DFT results

crystal	space group	system	theory	result
Sc6Ni2RuIr3	No. 12	-	r²SCAN	density of states N(E) averaged over approximately EF ± 0.4 eV 0.412 states/eV per atom; highest Γ-point phonon frequency of the simulation cell 292.5 cm^-1; energy of mixing ΔE_mix (reference states: Sc2RuIr and Sc2NiIr, both in space group P4/mmm) -13.64 meV per atom
Ga2Al4N5P	No. 156	(11-20) in-plane biaxial strain of +2.25%, no out-of-plane cell relaxation	r2SCAN+rVV10	density of states N(E) averaged over approximately EF ± 0.4 eV 0.047 states/eV per atom; total energy per atom referenced to zero strain 15.23 meV per atom; avg. in-plane stress (+ = tension) 8.678 GPa
SrRu2GeAs	No. 107	-	vdW-DF-cx	density of states N(E) averaged over approximately EF ± 0.4 eV 0.520 states/eV per atom
Rh5Au4	No. 139	-	WC	density of states N(E) averaged over approximately EF ± 0.4 eV 1.534 states/eV per atom
Sr2BiH2	I4/mmm	-	GGA-PBEsol	density of states N(E) averaged over approximately EF ± 0.4 eV 0.156 states/eV per atom
SrCaRu2Ge2	No. 99	-	GGA-PBEsol	density of states N(E) averaged over approximately EF ± 0.4 eV 0.462 states/eV per atom
MgInZr8Au2	I4/mmm	-	HISS	density of states N(E) averaged over approximately EF ± 0.4 eV 0.509 states/eV per atom
VMnAs	P4/nmm	-	LDA	density of states N(E) averaged over approximately EF ± 0.4 eV 0.778 states/eV per atom; maximum local spin moment 3.116 μ_B
Nb2VAu2	No. 69	-	HSE	density of states N(E) averaged over approximately EF ± 0.4 eV 0.537 states/eV per atom
HfTi3Ga4Sb4	I4mm	-	vdW-DF-cx	density of states N(E) averaged over approximately EF ± 0.4 eV 0.782 states/eV per atom
Hf2PbAs3	P-4m2	-	LDA	density of states N(E) averaged over approximately EF ± 0.4 eV 0.393 states/eV per atom
Ag4InBi3Sb4	No. 6	-	SG4	density of states N(E) averaged over approximately EF ± 0.4 eV 0.416 states/eV per atom
Mo3CP2	R32	-	HSE	density of states N(E) averaged over approximately EF ± 0.4 eV 0.353 states/eV per atom
La2SbTe	C2/m	-	SCAN	density of states N(E) averaged over approximately EF ± 0.4 eV 0.463 states/eV per atom
In4Sb3N	No. 215	-	HSE	density of states N(E) averaged over approximately EF ± 0.4 eV 0.273 states/eV per atom
C16 Zr2Fe	-	-	BLYP	density of states N(E) averaged over approximately EF ± 0.4 eV 1.087 states/eV per atom